First-principles data

[HSE] rock-salt BaS in Fm-3m, ε_biax = -0.8% in the (110) plane: computed smallest direct gap = 3.220 eV [measured: unstrained BaS (NaCl type, Fm-3m): smallest direct gap = 3.94 eV (single crystal, 2 K, direct gap at X point)]
[PW91] rock-salt CaS in Fm-3m, at 4 GPa: computed smallest direct gap = 3.001 eV [measured: CaS (Fm-3m) at ambient pressure: smallest direct gap = 5.3 eV]
[GGA-PBEsol] zinc-blende CdTe in F-43m: computed smallest direct gap = 0.646 eV [measured: band gap = 1.45 eV (bulk)]
[WC] 2H delafossite CuAlO2: computed smallest direct gap = 2.518 eV
[GGA-PBEsol] rock-salt SrS in Fm-3m, at 4 GPa: computed smallest direct gap = 2.597 eV [measured: SrS (NaCl type, Fm-3m) at ambient pressure: smallest direct gap = 4.83 eV (single crystal, 2 K, direct gap at X point)]
[LDA] YGaN2 in P-4m2, -1% biaxial strain in the (001) plane: computed smallest direct gap = 1.771 eV
[LAK] orthorhombic Si2CSn in Fmm2, +2% [001] uniaxial strain, lateral dimensions fixed: computed smallest direct gap = 0.270 eV
[r²SCAN] tetragonal ordered AlP0.5As0.5 in I-42d: computed smallest direct gap = 1.825 eV
[HSE06@PBE] 3C-SiC in F-43m, at p = 6 GPa: computed smallest direct gap = 5.801 eV [measured: SiC (cubic, F-43m) at ambient pressure: smallest direct gap = 6.0 eV (300 K)]
[GW (G0W0@PBE)] GaN: computed smallest direct gap = 3.130 eV [measured: band gap = 3.39 eV (bulk)]
[HSE] wurtzite ZnS in P63mc: computed smallest direct gap = 3.559 eV [measured: band gap = 3.91 eV (2H, 2 K, gap at Gamma)]
[GFN1-xTB (tight binding)] zinc-blende Si0.5Ge0.5, at p = 0.5 GPa: computed smallest direct gap = 1.854 eV